First-principles data

Compound; Symmetry; System; Method; Remark; Surface energy [J m-2]
PtNi2; P2/m; (001) surface, 18.8 Å film; vdW-DF-cx; doubtful: it includes the strain energy of another functional's geometry; 2.14